rSCAN run on ScCuSTe (space group Pmm2) finished: formation energy from the elements = -1.1 eV atom⁻¹